First-principles data

formula  space group  case  functional  remark  result
Ti₆Sn₂O  #164  neutral Oᵢ center, supercell of 27 atoms  HSEsol  -  electronic DOS in a window of about ±0.4 eV centered on the Fermi energy 0.522 states/eV per atom
Zn₇S₅Se₂  #44  neutral V_S center (site 1 of 3), supercell of 28 atoms  HSE06  -  theoretical largest eigenvalue gap in the neighborhood of the Fermi level 2.398 eV; theoretical energy of the lowest unoccupied state relative to the highest occupied state 2.398 eV
W₄Rh₅Zn (110) surface  #123  5.8 Å slab  HISS  -  theoretical band-gap energy 0.00 eV
CrS₂ (chromium disulfide)  #160  freestanding sheet, N = 3 layers  rVV10  doubtful  VBM depth below vacuum 5.69 eV
In₂Ga₂N₃As (010) surface  #8  6.8 Å slab  HSE06  -  theoretical band-gap energy 1.32 eV
Li₆Zn₅Sn  #71  -  SG4  -  electronic DOS in a window of about ±0.4 eV centered on the Fermi energy 0.262 states/eV per atom
CaLa₂SnN  #10  C_N center, 1 in every 6 substituted  r²SCAN  -  energy of substitution 2.55 eV
Y2Pt4InGa  P-3m1  -  GGA-PBEsol  -  volume per atom 19.0 Å³ per atom
Mn₃N₂ (manganese(II) nitride)  #139  Se_N center, 1 in every 16 substituted  HSE06  -  net μ_spin per cell 2.326 μB
Ca3Ag2Zn2P4  P-3m1  Na substituting for Ca (next to 3 Ag, 6 P and 3 Zn), 1 in 9  vdW-DF-cx  -  electronic DOS in a window of about ±0.4 eV centered on the Fermi energy 0.085 states/eV per atom
Sc₃Ru₂Ir (101̄0) surface  #164  7.8 Å slab  GGA-PBEsol  -  work function φ 3.80 eV
Cd₂Zn₂Te₃S  #8  -  Stillinger-Weber (force field)  -  bulk elastic modulus 55 GPa
Sc₆RuP₂  #157  Ti_Sc center (11-fold site), 1 in every 18 substituted  GGA-PBEsol  -  electronic DOS in a window of about ±0.4 eV centered on the Fermi energy 0.980 states/eV per atom
Sc₃VRu₄  #123  Zr_Sc center (14-fold site), 1 in every 12 substituted  r²SCAN+SOC  -  energy of substitution -0.30 eV
VPd₂Au₂ (110) surface  #139  7.8 Å slab  LDA  doubtful: it includes the strain energy of another functional's geometry  surface energy γ 1.90 J m-2
BiSbSeTe2  R-3m  sheet, 2 layers  rVV10  -  E_vac − E_CBM 4.86 eV
YScPd2Ga2  P-3m1  (10-10) surface, 11.4 Å film  MS1  -  work function φ 4.39 eV
VRh₂Pt  #40  -  PET-OMat-S (machine-learned potential)  -  ΔEf -0.44 eV/atom
Zr₃CoSi₃  #12  Ta_Zr center (7-fold site), 1 in every 18 substituted  LDA  -  electronic DOS in a window of about ±0.4 eV centered on the Fermi energy 0.556 states/eV per atom
Sr₃V₂O₈ (strontium orthovanadate)  #166  Br_O center (2-fold site), 1 in every 16 substituted  GGA-PBEsol  -  net μ_spin per cell 1 μB; maximum atom-resolved spin moment 0.654 μB
CoCuSn₄  #123  -  PBEsol+SOC  -  electronic DOS in a window of about ±0.2 eV centered on the Fermi energy 0.460 states/eV per atom
KNa₂VSe₄ (100) surface  #121  11.2 Å slab  LAK  -  VBM depth below vacuum 5.82 eV
TlGaF₆  #148  Si_Ga center, 1 in every 4 substituted  MACE-MPA-0+D3(BJ) (machine-learned potential)  -  energy of substitution -3.48 eV
AgC4N3  Ima2  Ge substituting for N (site 1 of 2), 1 in 12  DD-RSH-CAM  -  theoretical energy of the lowest unoccupied state relative to the highest occupied state 2.119 eV; net μ_spin per cell 1 μB; maximum atom-resolved spin moment 0.075 μB